According to rev-vdW-DF2, N2 on N(CH3)2/Mo(110) at a precoverage of 4.5 N(CH3)2/nm² (slab cell with a surface area of 1.12 nm²) (remark: this method missed its lab check on clean surfaces) has an energy of adsorption (negative = exothermic) of -1.25 eV and a change in E_ads with respect to the pristine surface (positive = less strongly bound) of 0.35 eV.
According to r2SCAN+rVV10//rev-vdW-DF2, RuF5 on H/Ru(0001) at an H precoverage of 11.8 atoms/nm² (slab cell with a surface area of 1.02 nm²) (remark: the same calculation in rev-vdW-DF2 missed its lab check on clean surfaces) has an energy of adsorption (negative = exothermic) of -3.42 eV and a change in E_ads with respect to the pristine surface (positive = less strongly bound) of 1.49 eV.
At the RPBE-D3//r2SCAN+rVV10 level, SiH2Cl2 on GaN(10-10) where each outermost Ga holds one OH and each outermost N holds one H (molecular adsorption, coverage 1.01 nm⁻²) (remark: not checked against measurements; at best metastable, as a reacted form is lower in r2SCAN+rVV10) shows an adsorption energy, defined as E(adsorbate/surface) − E(surface) − E(free adsorbate) of -0.52 eV.
At the optB88-vdW//rev-vdW-DF2 level, CH3CHCHN(CH3)CH3 adsorbed on Al-terminated Ni2Al3(10-11) (remark: the same calculation in rev-vdW-DF2 missed its lab check) shows an energy of adsorption (negative = exothermic) of -2.30 eV and a formation energy referenced to gas-phase CH4, NH3 and H2 of 2.66 eV.
According to ωB97M-V//r2SCAN+rVV10, Sn(NMe2)4 adsorbed on Ge(100)-(2×1), with one H on each dimer atom (molecular adsorption, coverage 0.78 nm⁻²) (remark: not checked against measurements; at best metastable, as a reacted form is lower in r2SCAN+rVV10) has an adsorption energy, defined as E(adsorbate/surface) − E(surface) − E(free adsorbate) of -0.85 eV.
According to rev-vdW-DF2, IrCp(CO)2 adsorbed on Ir(211) precovered with 7.7 NH per nm² (slab cell with a surface area of 1.82 nm²) (remark: this method missed its lab check on clean surfaces) has an energy of adsorption (negative = exothermic) of -2.80 eV.
According to optB88-vdW//rev-vdW-DF2, NiCl2 on the Ni/Si-terminated (111) surface of NiSi at an initial Cl coverage of 6.9 atoms nm⁻² (slab cell with a surface area of 1.16 nm²) (remark: the same calculation in rev-vdW-DF2 missed its lab check on clean surfaces; the layer rearranges into a higher form than its reference, and a lower one may exist) has an energy of adsorption (negative = exothermic) of -2.38 eV.
According to r2SCAN+rVV10//rev-vdW-DF2, Si2Cl6 on Si-terminated NbSi2(10-12) with 13.7 F atoms per nm² preadsorbed (slab cell with a surface area of 1.53 nm²) (remark: the same calculation in rev-vdW-DF2 missed its lab check on clean surfaces; the surface itself rearranges; may include a further rebuilding of the surface) has an energy of adsorption (negative = exothermic) of -0.60 eV and a change in E_ads with respect to the pristine surface (positive = less strongly bound) of -0.05 eV.
According to RPBE//rev-vdW-DF2, Rh(acac)(cod) adsorbed on Rh(100) (acac: acetylacetonate, cod: 1,5-cyclooctadiene) (remark: the same calculation in rev-vdW-DF2 missed its lab check; some starts fell apart, so it may be short-lived) has an energy of adsorption (negative = exothermic) of 0.02 eV and a formation energy referenced to solid Rh and gas-phase CH4, H2O and H2 of 15.69 eV.
At the RPBE//rev-vdW-DF2 level, SiH2I2 on Si-terminated PtSi(011) (cell axes b < a < c) pre-covered with 6.3 I/nm² (slab cell with a surface area of 1.58 nm²) (remark: the same calculation in rev-vdW-DF2 missed its lab check on clean surfaces; the surface itself rearranges) shows an energy of adsorption (negative = exothermic) of 0.34 eV.
At the RPBE-D3//r2SCAN+rVV10 level, pyridine adsorbed on bare β-Si3N4(10-10) (molecular adsorption, coverage 0.76 nm⁻²) (remark: not checked against measurements; the gap nearly closes, so it's sensitive to the cell and method; a bond of the surface opens) shows an adsorption energy, defined as E(adsorbate/surface) − E(surface) − E(free adsorbate) of -2.47 eV.
At the rev-vdW-DF2 level, H2* on Si-terminated tetragonal WSi2(112) with O* preadsorbed at 12.1 nm⁻² (slab cell with a surface area of 1.24 nm²) (remark: this method missed its lab check on clean surfaces; the surface itself rearranges; may include a further rebuilding of the surface) shows an energy of adsorption (negative = exothermic) of -0.10 eV and a change in E_ads with respect to the pristine surface (positive = less strongly bound) of -0.03 eV.
According to RPBE-D3//r2SCAN+rVV10, W(CO)6 adsorbed on bare In0.5Ga0.5As(110) (coverage 0.69 per nm², intact) (remark: the same calculation in r2SCAN+rVV10 missed its lab check; the alloy is an ordered stand-in) has an adsorption energy, defined as E(adsorbate/surface) − E(surface) − E(free adsorbate) of -0.47 eV.
At the optB88-vdW//rev-vdW-DF2 level, AlI3 on the Al/Co-terminated (110) surface of CoAl at an initial I coverage of 3.3 atoms nm⁻² (slab cell with a surface area of 0.91 nm²) (remark: the same calculation in rev-vdW-DF2 missed its lab check on clean surfaces) shows an energy of adsorption (negative = exothermic) of -2.68 eV.
At the rev-vdW-DF2//r2SCAN+rVV10 level, InMe3 adsorbed on bare 4H-SiC(11-20) (coverage 0.93 per nm², intact) (remark: the same calculation in r2SCAN+rVV10 missed its lab check; partly dissociated, with a bond stretched by over 18%; at best metastable, as a reacted form is lower in r2SCAN+rVV10) shows an adsorption energy, defined as E(adsorbate/surface) − E(surface) − E(free adsorbate) of -2.72 eV.
According to rev-vdW-DF2//r2SCAN+rVV10, pyridine adsorbed on GaAs(110), with one OH on each top Ga and one H on each top As (molecular adsorption, coverage 0.74 nm⁻²) (remark: not checked against measurements; the surface is metastable, as it has a lower form) has an adsorption energy, defined as E(adsorbate/surface) − E(surface) − E(free adsorbate) of -0.66 eV.
According to optB88-vdW//rev-vdW-DF2, NiCp(NO) adsorbed on Al/Ni-terminated NiAl(110) precovered with 2.1 CH3CH(CH2)CH3 per nm² (0.94 nm² cell) (remark: the same calculation in rev-vdW-DF2 missed its lab check on clean surfaces) has an energy of adsorption (negative = exothermic) of -2.47 eV and a change in E_ads with respect to the pristine surface (positive = less strongly bound) of -0.24 eV.
According to optB88-vdW//rev-vdW-DF2, Al(C2H5)3 adsorbed on Al-terminated θ-CuAl2(001) precovered with 2.2 hfac per nm² (1.83 nm² cell, hfac: hexafluoroacetylacetonate) (remark: the same calculation in rev-vdW-DF2 missed its lab check on clean surfaces; the layer rearranges into a lower form than its reference; the search may have missed a lower arrangement of the layer) has an energy of adsorption (negative = exothermic) of -0.98 eV.
According to optB88-vdW//rev-vdW-DF2, Al(CH3CH(CH2)CH3)2Cl adsorbed on Al-terminated D023-ZrAl3(110) (remark: the same calculation in rev-vdW-DF2 missed its lab check; some starts fell apart, so it may be short-lived) has an energy of adsorption (negative = exothermic) of -1.67 eV and a formation energy referenced to solid Al and gas-phase CH4, HCl and H2 of 2.10 eV.
At the optB88-vdW//rev-vdW-DF2 level, Al(N(CH3)2)2(Me-amd) adsorbed on Al/Cu-terminated η2-CuAl(001) (axes b < c < a) (Me-amd: N,N'-dimethylacetamidinate) (remark: the same calculation in rev-vdW-DF2 missed its lab check) shows an energy of adsorption (negative = exothermic) of -3.19 eV and a formation energy referenced to solid Al and gas-phase CH4, NH3 and H2 of 3.12 eV.
At the RPBE//rev-vdW-DF2 level, adsorbed SiClI3 on the Mo–Si-terminated t-MoSi2(110) surface (t = tetragonal) (remark: the same calculation in rev-vdW-DF2 missed its lab check) shows an energy of adsorption (negative = exothermic) of -1.43 eV and a formation energy referenced to gas-phase HCl, SiH4, HI and H2 of -3.83 eV.
According to rev-vdW-DF2, Co(tmeda)Cl2 adsorbed on Co/Si-terminated CoSi(100) precovered with 10.2 H per nm² (1.56 nm² cell, tmeda: tetramethylethylenediamine) (remark: this method missed its lab check on clean surfaces) has an energy of adsorption (negative = exothermic) of -1.49 eV and a change in E_ads with respect to the pristine surface (positive = less strongly bound) of 2.22 eV.
According to ωB97M-V//r2SCAN+rVV10, Mo(CO)6 adsorbed on chlorinated rutile TiO2(110), with 2.6 terminal Cl and 2.6 bridging Cl per nm² (coverage 0.87 per nm², intact) (remark: not checked against measurements; depends on the slab's thickness) has an adsorption energy, defined as E(adsorbate/surface) − E(surface) − E(free adsorbate) of -0.96 eV.
At the r2SCAN+rVV10 level, CF2 on Cl-precovered Cu(100) c(2×2) (0.5 ML Cl, fourfold hollow sites) (molecular adsorption, coverage 0.99 nm⁻²) (remark: not checked against measurements; a bond of the surface opens) shows an adsorption energy, defined as E(adsorbate/surface) − E(surface) − E(free adsorbate) of -0.28 eV.
According to rev-vdW-DF2//r2SCAN+rVV10, ZnEt2 adsorbed on chlorinated α-Al2O3(0001), with 5.1 terminal Cl and 5.1 bridging OH per nm² (molecular adsorption, coverage 0.73 nm⁻²) (remark: not checked against measurements) has an adsorption energy, defined as E(adsorbate/surface) − E(surface) − E(free adsorbate) of -0.29 eV.
At the rev-vdW-DF2//r2SCAN+rVV10 level, SOCl2 adsorbed on the clean m-HfO2(-111) surface (molecular adsorption, coverage 0.76 nm⁻²) (remark: not checked against measurements; partly dissociated, with a bond stretched by over 18%; at best metastable, as a reacted form is lower in r2SCAN+rVV10) shows an adsorption energy, defined as E(adsorbate/surface) − E(surface) − E(free adsorbate) of -1.67 eV.